amorphous In-Ga-Zn-O (In:Ga:Zn = 2:1:1), In atom (with a share of the trapped electrons; neighbours O at 2.05, 2.13, 2.23 and 2.33 Å; nearest metal In at 2.72 Å; 5.37 Å from the defect) at interstitial H (charge -1; as a hydroxyl; nearest metals Zn at 2.5 Å, Zn at 2.6 Å, Ga at 2.7 Å, In at 2.8 Å and Ga at 3.0 Å); r²SCAN (remark: not checked against measurements; a learned potential made the glass; the structure isn't a minimum in HSE06; metals trap two of the electrons, and in HSE06 such forms are almost never as stable as charge +1; includes a lasting rearrangement of the glass; without the cell's charged background, about 0.2 eV higher per unit of positive charge; with the core hole its sign may differ); In 1s binding energy shift without final-state effects, relative to the In average in the defect-free film 0.26 eV; initial-state In 1s core-level binding energy shift relative to the same atom in the defect-free structure -0.30 eV
a Si dangling bond (backed by two Si and one O) near the interface of HfO2/SiO2 on Si(001), 0.6 Å into the Si from interface 1, the upper (001) face of Si against SiO2, total charge +1, reaction: Si-H + H in a bond of the channel → bare Si + H2; HSE (remark: one path at one site in one model; this method missed its lab check); barrier height for the reverse reaction 0.72 eV